Computed values

* bare W(110), tetrakis(dimethylamido)hafnium adsorbed on a full inhibitor layer of 3-hexyne (bound by hexyne → C6H9* + ½ H2; 3.4 per nm²), 1.48 nm² cell, gas at 10 Pa: transition-state theory on rev-vdW-DF2//r2SCAN+rVV10 (remark: not checked against measurements; with estimated vibrations) base-10 logarithm of the equilibrium fractional coverage of the intact adsorbate at 250 °C, without reactions -10.1
* β-Si3N4(0001) with 6.0 OH and 6.0 NH per nm², carrying the product of O-H* + MoO2(acac)2 → O-MoO2(acac)* + Hacac, H2 adsorbed, 1.50 nm² cell, gas at 10 Pa: transition-state theory on rev-vdW-DF2//r2SCAN+rVV10 (remark: not checked against measurements; the slab has a lower form) base-10 logarithm of the equilibrium fractional coverage of the intact adsorbate at 250 °C, without reactions -7.4
* a-SiO2 (4.1 OH/nm²), MoCl5 adsorbed on a full inhibitor layer of butylphosphonic acid (bound by BuPO3H2 + OH* → PC4H10O3* + H2O; 3.4 per nm²), less one molecule per cell,, at a gas pressure of 10 Pa, in a 1.45 nm² simulation cell: transition-state theory on r2SCAN+rVV10 (remark: not checked against measurements; one patch of a glass that a learned potential made; the slab has a lower form; with estimated vibrations) base-10 logarithm of the equilibrium fractional coverage of the intact adsorbate at 400 °C, without reactions -1.5
* a-HfO2 (6.7 OH/nm²), (cyclopentadienyl)tris(dimethylamido)hafnium adsorbed on a full inhibitor layer of butylamine (bound by BuNH2 + OH* → C4H10N* + H2O; 4.2 per nm²), at a gas pressure of 10 Pa, in a 1.19 nm² simulation cell: transition-state theory on r2SCAN+rVV10 (remark: not checked against measurements; one patch of a glass that a learned potential made; with estimated vibrations) base-10 logarithm of the equilibrium fractional coverage of the intact adsorbate at 250 °C, without reactions -8.0
* a-Al2O3 (7.2 OH/nm²), H2 adsorbed on a full inhibitor layer of methanethiol (bound by MeSH + OH* → CH3S* + H2O; 4.5 per nm²), at a gas pressure of 10 Pa, in a 1.11 nm² simulation cell: transition-state theory on HSE06-D3(BJ)//r2SCAN+rVV10 (remark: r2SCAN+rVV10 missed its lab check on layers' densities and losses; one patch of a glass that a learned potential made; the slab has a lower form) base-10 logarithm of the equilibrium fractional coverage of the intact adsorbate at 250 °C, without reactions -7.4
* bare Cu(111) surface, MoO2Cl2 adsorbed on a full inhibitor layer of pyridine (bound by pyridine → C5H4N* + ½ H2; 4.7 per nm²), at a gas pressure of 10 Pa, in a 1.48 nm² simulation cell: transition-state theory on rev-vdW-DF2//r2SCAN+rVV10 (remark: not checked against measurements; the adsorbed precursor is ionized, so this holds only at about one per cell; with estimated vibrations) base-10 logarithm of the equilibrium fractional coverage of the intact adsorbate at 400 °C, without reactions -5.6
* bare Ru(0001) surface, AlCl3 adsorbed on a full inhibitor layer of butanethiol (bound by BuSH → C4H9S* + ½ H2; 5.7 per nm²), less one molecule per cell,, at a gas pressure of 10 Pa, in a 1.57 nm² simulation cell: transition-state theory on rev-vdW-DF2//r2SCAN+rVV10 (remark: not checked against measurements; with estimated vibrations) base-10 logarithm of the equilibrium fractional coverage of the intact adsorbate at 250 °C, without reactions 0.0
* amorphous MoO3, OH coverage 4.1 nm⁻² (native MoOx model), tetrakis(dimethylamido)hafnium adsorbed on a full inhibitor layer of (dimethylamino)trimethylsilane (bound by SiMe3(NMe2) + H* → SiC3H9* + C2H7N; 2.7 per nm²), less one molecule per cell,, at a gas pressure of 10 Pa, in a 1.46 nm² simulation cell: transition-state theory on rev-vdW-DF2//r2SCAN+rVV10 (remark: not checked against measurements; one patch of a glass that a learned potential made; with estimated vibrations) base-10 logarithm of the equilibrium fractional coverage of the intact adsorbate at 250 °C, without reactions -5.9